Task: estimate the r2SCAN result for antifluorite Rb₂S (space group Fm3̄m, #225).
Answer: calculated E_g 2.31 eV

Q: What does PBEsol give for cation-ordered wurtzite Zn₃WN₄?
A: The effective mass of electrons is 0.79 m_0.